## monoclinic hafnia (P21/c, no. 14), Pd-on-Hf substitution (PdHf), net spin moment: 1 μB for charge -1, 0 μB for charge -2, metastable defect configuration for charge -1
r2SCAN meta-GGA results
remark: this method missed its lab check
transition level above valence band (-1/-2): 1.47 eV
transition level below conduction band (-1/-2): 3.11 eV

## diamond cubic silicon, C-Sb pair (CSi–SbSi), charge 0, spin 1/2, about C3v symmetry, nucleus: Si with 3 Si at 2.34 Å and 1 Sb at 2.57 Å, 4.32 Å from the atom with the most spin, mean of 3 alike
HSE06 hybrid DFT results
remark: the isotropic part lacks core polarization
principal ²⁹Si hyperfine value (smallest in size): -5.57 MHz
principal ²⁹Si hyperfine value (middle in size): -6.31 MHz
principal ²⁹Si hyperfine value (largest in size): -17.4 MHz